La2AuGa3 in Pmm2 was studied in DFT (r2SCAN), where its La 5d orbital occupancy per atom equals 2.0, its occupied La 5d band centre relative to E$_F$ equals -2.02 eV, its La 4f orbital occupancy per atom equals 0.1, its occupied La 4f band centre relative to E$_F$ equals -1.55 eV, its Au 5d orbital occupancy per atom equals 9.5 and its occupied Au 5d band centre relative to E$_F$ equals -5.01 eV.

Sc$_2$MgPd$_4$Ga in P4/mmm was studied in DFT (r2SCAN), where its Sc 3d orbital occupancy per atom equals 1.8, its occupied Sc 3d band centre relative to E$_F$ equals -2.67 eV, its Pd 4d orbital occupancy per atom equals 9.3, its occupied Pd 4d band centre relative to E$_F$ equals -3.53 eV, its Ga 4s orbital occupancy per atom equals 1.2 and its occupied Ga 4s band centre relative to E$_F$ equals -6.81 eV.